At the DFT (PBE) level, Hf2HF (P-4m2, #115) (at a pressure of 6 GPa) shows a N(E) within ~0.2 eV of E_F of 0.486 states/eV per atom and an average band velocity magnitude at E_F of 3.365 10⁵ m/s.
At the MACE-MPA-0 (machine-learned potential) level, YSc3Al2N6 (C2, #5) ((001)-plane biaxial strain: +2%, cell clamped out of plane) shows an elastic strain energy of 13.25 meV/atom and a direction-averaged in-plane stress σ_ip (positive for tension) of 9.080 GPa.